Rb2AgCl7(010) [C2/m], 10.3 Å film by PET-OMAD-S (machine-learned potential) → specific surface energy 0.10 J m⁻²
Sr3Ca4Zn(110) [P4/mmm], 13.7 Å film by DFT-LDA (remark: doubtful: it includes the strain energy of another functional's geometry) → specific surface energy 0.68 J m⁻²
Ba2SrTaO6(010) [C2/m], 12.1 Å film by r2SCAN meta-GGA → specific surface energy 0.93 J m⁻²
NdCo2P2 [I4/mmm], (101) surface, 7.1 Å film by PET-OMat-S (machine-learned potential) → specific surface energy 1.03 J m⁻²
trirutile MgBi2O6(001), 4.9 Å film by LAK (remark: doubtful: it includes the strain energy of another functional's geometry) → specific surface energy 1.71 J m⁻²
Ru2PtCuAl2(110) [P4/mmm], 4.3 Å film by vdW-DF-cx (remark: doubtful: it includes the strain energy of another functional's geometry) → specific surface energy 2.21 J m⁻²
SrCuAs [P-6m2], (11-20) surface, 4.2 Å film by DFT-LDA (remark: doubtful: it includes the strain energy of another functional's geometry) → specific surface energy 0.99 J m⁻²
La3IrPt2(100) [C2/m], 13.7 Å film by r2SCAN meta-GGA → specific surface energy 1.03 J m⁻²
Ca2AgAuAs2(11-20) [P-6m2], 4.4 Å film by r2SCAN meta-GGA → specific surface energy 0.86 J m⁻²
PtGeSb(001) [P21/c], 11.7 Å film by PET-OMat-S (machine-learned potential) → specific surface energy 0.76 J m⁻²
LiTiFePt(110) [F-43m], 4.2 Å film by DFT-LDA (remark: doubtful: it includes the strain energy of another functional's geometry) → specific surface energy 1.95 J m⁻²
Rb2CdSbH(010) [P21/m], 9.4 Å film by PET-OMat-S (machine-learned potential) → specific surface energy 0.23 J m⁻²
La6Co2Ni [P-31m], (10-10) surface, 11.9 Å film by DFT (PBEsol) → specific surface energy 1.01 J m⁻²
Zr3Ir2PdAl3(10-10) [P-62m], 18.5 Å film by optB88-vdW (remark: doubtful: it includes the strain energy of another functional's geometry) → specific surface energy 2.31 J m⁻²
CaMg3Zn(010) [P21/m], 6.4 Å film by DFT (PBEsol) → specific surface energy 0.78 J m⁻²
Au2Bi3(0001) [P63/mmc], 6.7 Å film by HSE06 hybrid DFT (remark: doubtful: it includes the strain energy of another functional's geometry) → specific surface energy 0.47 J m⁻²